DFT results

non-crystalline La2Hf2O7, reaction Hf-O + H2 → Hf-H + H-O of one molecule with one Hf-O bond, at one 1.98 Å bond picked for a low transition state, with the attacked Hf bonded to 6 O, and the leaving O to 1 Hf and 2 La at angles of 106° and 128° to the bond, at the transition state
functional: r²SCAN+rVV10
remark: a learned potential made the glass; other bonds change too; the attacked bond doesn't fully break
Bader atomic charge Q of the attacked hafnium centre: 2.60 e
q_Bader(leaving O): -1.36 e
QTAIM charge of the molecule's attacking H atom: -0.58 e
AIM charge on the hydrogen atom being transferred: 0.54 e